DFT results

1. tetragonal BaO2 in I4/mmm: DFT-r2SCAN single-axis rms displacement u_rms (Ba, 0 K) 0.037 Å, single-axis rms displacement u_rms (O, 0 K) 0.069 Å